Calculated properties

According to PBE0-D3(BJ) on r²SCAN+rVV10 geometries, the reaction S-S + HBr → S-Br + H-S of one molecule with one S-S bond in amorphous phase of GeS2 (for the bond with the lowest-energy transition state found) (remark: barely checked against measurements; a learned potential made the glass; probably about 0.2 eV too low, to judge by coupled cluster on molecules) has an energy barrier relative to the most stable pre-reaction complex at the bond of 1.26 eV.

According to r²SCAN+rVV10, the ligand transfer F* + Si(CH3)4 → CH3* + SiF(CH3)3, which hands CH3 to a top Sn atom (originally bonded to 5 O and 1 F) on fluorinated rutile SnO2(110), with 9.3 F per nm² (1.29 nm² cell) (remark: this method missed its lab check on barriers; a higher saddle may lie on the way; a lower path may exist; sensitive to the slab's thickness) has an intrinsic activation energy (relative to the adsorbed reactant) of 1.25 eV, an energy of the TS referenced to the separated reactants of 0.74 eV and a barrier for the reverse step, starting from the adsorbed products of 1.52 eV.

At the HSE06-D3(BJ)//r²SCAN+rVV10 level, the etch step (*Si)2(*SiH)Si(NH2) + HBr(g) → (*Si)2SiBr(NH2) + *SiH2 (HBr breaking the Si-Si dimer bond) on Si(100)-(2×1), with one NH2 and one H on each dimer, and every NH2 on the same side of the row (1.18 nm² cell) (remark: r2SCAN+rVV10 missed its lab check on barriers; a higher saddle may lie on the way; a proton is already shared or passed in the adsorbed state) shows an energy barrier from the adsorbed reactants to the transition state of 1.55 eV.

At the RPBE//r²SCAN+rVV10 level, the reaction Cl* + H* → HCl (ligand's removal by adsorbed hydrogen; following HCl → Cl* + H*) on bare Cu(111) (0.88 nm² cell) (remark: not checked against measurements) shows an activation barrier of 1.14 eV, a ΔE‡_rev (adsorbed products) of 0.41 eV and an energetic span of the reaction path, desorption included (largest rise from any state to a later one) of 1.14 eV.

At the RPBE//r²SCAN+rVV10 level, the ligand transfer O* + Hacac → O-H* + acac*, which hands acac to a top Sc atom (originally bonded to 5 O) on clean Sc2O3(111), bixbyite (D5_3) structure (1.67 nm² surface cell) (remark: not checked against measurements; a lower path may exist) shows an intrinsic activation energy (relative to the adsorbed reactant) of 0.10 eV, an energy of the TS referenced to the separated reactants of 0.19 eV, an activation barrier in the reverse direction of 0.63 eV and an overall activation barrier (maximum energy increase from any state to a subsequent one) of 0.19 eV.

At the rev-vdW-DF2 on r²SCAN+rVV10 geometries level, the reaction In-O + NH3 → In-NH2 + H-O of one molecule with one In-O bond in amorphous phase of InGaZnO4 (for the bond with the lowest-energy transition state found) (remark: barely checked against measurements; a learned potential made the glass; probably about 0.2 eV too low, to judge by coupled cluster on molecules; the search is unsure in glasses with a metal; includes the molecule's move from another atom, where it may react more easily) shows an energy barrier relative to the most stable pre-reaction complex at the bond of 0.53 eV.

According to rev-vdW-DF2 on r²SCAN+rVV10 geometries, the reaction Si-O + NH3 → Si-NH2 + H-O of one molecule with one Si-O bond in amorphous phase of Hf2Si2O5N2 (at a representative 1.59 Å Si–O bond, attacked Si coordinated by 4 O, leaving O by 1 Si and 1 Hf, Si–O–Hf angle 129°) (remark: barely checked against measurements; a learned potential made the glass; other bonds change too; probably about 0.2 eV too low, to judge by coupled cluster on molecules; the search is unsure in glasses with a metal; the highest of 2 saddles; includes the molecule's move from another atom, where it may react more easily; a higher saddle may lie on the way) has an energy barrier relative to the most stable pre-reaction complex at the bond of 1.59 eV.

At the r²SCAN+rVV10 level, the reaction O-GaMe2* + OH → O-GaMe(CH2)* + H2O (hydrogen abstraction by a radical; following O-H* + GaMe3 → O-GaMe2* + CH4; the grafted Ga is bonded to one O and one OH of the surface) on α-cristobalite SiO2(101) with 4.9 single silanols per nm² (1.63 nm² cell) (remark: not checked against measurements; a lower path may exist; depends by tenths of an eV on whether the radical is hydrogen-bonded; depends on whether the radical takes a hydrogen bond; the saddle may be that of another motion) shows an E_a (from the adsorbed state) of 0.37 eV, an E(TS) − E(separated reactants) of -0.23 eV and a ΔE‡_rev (adsorbed products → TS) of 0.79 eV.

According to RPBE//r²SCAN+rVV10, the etch step (*N)2(*NH)SiBr + H2O(g) → (*N)2(*NH)Si(OH) + HBr(g) (H2O replacing Br) on (0001) surface of β-Si3N4 terminated by NH2 (6.0 nm⁻²) and NH (6.0 nm⁻²) (1.50 nm² surface cell) (remark: r2SCAN+rVV10 missed its lab check on barriers; the saddle may be that of another motion) has an energy barrier from the adsorbed reactants to the transition state of 1.16 eV, a ΔE‡ measured from the separated reactants of 1.12 eV and a ΔE‡_rev (adsorbed products → TS) of 1.25 eV.

At the rev-vdW-DF2//r²SCAN+rVV10 level, the etch step (*Si)GeCl3 → *SiCl + GeCl2(g) (GeCl2 leaving; once the site has reacted with 2 Cl2) on Si0.5Ge0.5(100)-(2×1), with one Cl on each dimer atom (at the Ge that starts bonded to Cl at 2.18, Cl at 2.18, Cl at 2.20, Cl at 2.77 and Si at 2.53 Å, whose 2.18 Å bond breaks, whose 2.53 Å bond breaks, 1.22 nm² cell) (remark: r2SCAN+rVV10 missed its lab check on barriers; a lower path may exist; includes the strain of a crowded layer; one random arrangement of the alloy) shows an energy barrier of 0.28 eV.

According to RPBE//r²SCAN+rVV10, the etch step *AlF + HF(g) → *AlF-F + H (on 1 N) (HF splitting its H-F bond) on F-covered AlN(0001), 3 F per 4 top-layer Al (at a site with one Al that starts bonded to F at 1.67, N at 1.91, N at 1.93 and N at 1.93 Å, 1.00 nm² cell) (remark: not checked against measurements; a higher saddle may lie on the way; the polar slab has an unscreened field; the saddle covers only a later part of the step) has an energy barrier from the adsorbed reactants to the transition state of 1.34 eV and a ΔE‡ measured from the separated reactants of 0.50 eV.

According to r²SCAN+rVV10, the etch step (*Ge)2(*GeH)Ge(SH) + HF(g) + H2O(g) → (*Ge)2GeF(SH) + *GeH2 + H2O(g) (HF breaking the Ge-Ge dimer bond, with H2O as the proton's relay) on SH/H-terminated Ge(100)-(2×1), one SH and one H per dimer, with the SH groups all on one side of the row (site Ge coordinated initially by S (2.26 Å) plus Ge (2.45, 2.46, 2.50 Å), 1.28 nm² surface cell) (remark: this method missed its lab check on barriers) has an intrinsic activation energy (relative to the adsorbed reactant) of 1.57 eV, an energy of the TS referenced to the separated reactants of 0.41 eV and a barrier for the reverse step, starting from the adsorbed products of 1.18 eV.

According to RPBE//r²SCAN+rVV10, the ligand transfer Cl* + Ga(CH3)3 → CH3* + GaCl(CH3)2, which hands CH3 to a top Mg atom (originally bonded to 5 Cl) on MgCl2 (10-14) (1.56 nm² surface cell) (remark: r2SCAN+rVV10 missed its lab check on barriers; no saddle was found) has an intrinsic activation energy (relative to the adsorbed reactant) of 0.82 eV and an effective barrier including desorption, defined as the largest rise from any state to a later state of 1.07 eV.

At the rev-vdW-DF2//r²SCAN+rVV10 level, the etch step *Ga + *OH + HF(g) + H2O(g) → *Ga-F + H2O(g) + H2O(g) (HF turning OH into H2O, with H2O as the proton's relay) on hydroxylated β-Ga2O3(010), with 5.8 terminal OH and 5.8 bridging OH per nm² (1.37 nm² cell) (remark: not checked against measurements; a barrierless path may exist; a higher saddle may lie on the way; the saddle covers only a later part of the step) shows a barrier height above the first point on the reaction path of 0.04 eV and a ΔE‡ measured from the separated reactants of -1.56 eV.

According to HSE06-D3(BJ)//r²SCAN+rVV10, the reaction OH* + HCOOH → O2CH* + H2O (surface group's replacement) on hydroxylated anatase TiO2(001) with 4.7 terminal OH/nm² (1.28 nm² surface cell) (remark: not checked against measurements; a higher saddle may lie on the way; the saddle covers only a later part of the step) has an activation barrier from the adsorbed state of 0.32 eV, an apparent barrier referenced to separated reactants of -0.56 eV and an energetic span of the reaction path, desorption included (largest rise from any state to a later one) of 0.99 eV.

According to ωB97M-V//r²SCAN+rVV10, the reaction N2H4 → NHNH2* + H* (dissociative adsorption) on bare GaAs(110) (1.35 nm² cell) (remark: r2SCAN+rVV10 missed its lab check on barriers) has an activation barrier from the adsorbed state of 2.07 eV, an apparent barrier referenced to separated reactants of 0.66 eV and a ΔE‡_rev of 1.17 eV.

At the r²SCAN+rVV10 level, the reaction Si-O + NH3 → Si-NH2 + H-O of one molecule with one Si-O bond in amorphous phase of CaMgSi2O6 (one scissile bond of 1.65 Å chosen for a low-energy product, 4 O around the attacked Si, 1 Si and 2 Mg around the leaving O at 113° and 125° to the scissile bond) (remark: barely checked against measurements; a learned potential made the glass; other bonds change too; probably about 0.2 eV too low, to judge by coupled cluster on molecules; the search is unsure in glasses with a metal; includes the molecule's move from another atom, where it may react more easily) shows an energy barrier relative to the most stable pre-reaction complex at the bond of 2.27 eV.

At the rev-vdW-DF2 on r²SCAN+rVV10 geometries level, the reaction Si-CH3 + CH3OH → Si-OCH3 + CH4 of one molecule with one Si-CH3 bond in organosilicate glass (SiCOH) in porous form (methyl:Si = 2:3, cell formula Si27C18O45H54) (for the bond with the lowest-energy transition state found) (remark: barely checked against measurements; the glass is a bond-switching model; probably about 0.2 eV too low, to judge by coupled cluster on molecules) shows an energy barrier relative to the most stable pre-reaction complex at the bond of 2.01 eV.

At the RPBE//r²SCAN+rVV10 level, the reaction O-H* + Ta(NtBu)(NEt2)3 → O-Ta(NtBu)(NEt2)2* + HNEt2 (first ligand exchange) on hydroxylated m-ZrO2(001) with 7.5 bridging OH groups per nm² (1.07 nm² surface cell) (remark: r2SCAN+rVV10 missed its lab check on barriers; a lower path may exist; crowded by its periodic images) shows an activation barrier from the adsorbed state of 1.08 eV, an apparent barrier referenced to separated reactants of 2.16 eV and a ΔE‡_rev (adsorbed products) of 0.65 eV.

According to HSE06-D3(BJ)//r²SCAN+rVV10, the reaction CH3* + H* → CH4(g) (recombinative desorption) at two bonded surface atoms (In-CH3 and N-H) on otherwise clean GaN(10-10) surface (1.32 nm² surface cell) (remark: r2SCAN+rVV10 missed its lab check on barriers) has an activation barrier of 2.71 eV and a ΔE‡_rev (adsorbed products) of 1.02 eV.

At the HSE06-D3(BJ)//r²SCAN+rVV10 with a ωB97M-V cluster correction level, the reaction SnCl4(g) + H* → SnCl3* + HCl(g) (exchange with a surface group; the two bonds swap partners) at a surface Sn atom next to Ge on hydrogen-passivated germanium (001) surface with 2×1 periodicity (2.56 nm² surface cell) (remark: not checked against measurements) shows an activation barrier from the adsorbed state of 1.53 eV, an apparent barrier referenced to separated reactants of 0.94 eV, a ΔE‡_rev (adsorbed products) of 1.94 eV and an energetic span of the reaction path, desorption included (largest rise from any state to a later one) of 1.53 eV.

At the rev-vdW-DF2//r²SCAN+rVV10 level, the etch step (*C)3SiF + F(g) → (*C)2SiF2 + *C• (F• breaking the Si-C back bond, from the Si side) on fully F-passivated 4H-SiC(0001) surface, with one F bonded to every outermost Si atom (0.98 nm² surface cell) (remark: r2SCAN+rVV10 missed its lab check on barriers; on the hexagonally stacked one of this polytype's two terraces; semilocal DFT tends to lower or remove radicals' barriers) shows an intrinsic activation energy (relative to the adsorbed reactant) of 0.15 eV, an energy of the TS referenced to the separated reactants of 0.04 eV and an activation barrier in the reverse direction of 1.58 eV.

At the HSE06-D3(BJ)//r²SCAN+rVV10 level, the reaction WCl5 → WCl4* + Cl* (dissociative adsorption) on bare α-Al2O3(0001) (1.37 nm² cell) (remark: r2SCAN+rVV10 missed its lab check on barriers) shows an E_a (from the adsorbed state) of 0.13 eV, an E(TS) − E(separated reactants) of -3.14 eV and a barrier ΔE‡ to the back reaction of 0.35 eV.

At the RPBE//r²SCAN+rVV10 level, the reaction H2(g) + Cl* → H* + HCl(g) (exchange with a surface group; the molecule's H atom bonds to the surface group's Cl atom, and the rest of the molecule stays on the surface) at a surface Ga atom on otherwise clean GaP(001)-2×4 with mixed dimers (a neighbouring P bears H, 2.36 nm² cell) (remark: not checked against measurements) shows an E_a (from the adsorbed state) of 1.43 eV, an E(TS) − E(separated reactants) of 1.44 eV and a back-reaction barrier, largest climb from a minimum to a saddle point of 0.52 eV.